## A15 Nb3Pb in Pm-3n
PBEsol results
DOS near EF (about ±0.4 eV): 1.149 states/eV per atom